Computed values

[DFT (r2SCAN)] Sc8Si3AsTe4 (R-3m, No. 166): resistivity–mean free path product along the worst axis = 43.8 ×10⁻¹⁶ Ω m²
[r2SCAN+rVV10] Ba4RhAu (C2/c, No. 15): resistivity–mean free path product along the worst axis = 70.6 ×10⁻¹⁶ Ω m², charge-current spin polarization Pj = 5 %
[DFT (r2SCAN)] Ca2Zn6In (P-3m1): resistivity–mean free path product along the worst axis = 16.6 ×10⁻¹⁶ Ω m²
[DFT (r2SCAN)] LaNiAl2 (Cmcm, No. 63): resistivity–mean free path product along the worst axis = 22.3 ×10⁻¹⁶ Ω m²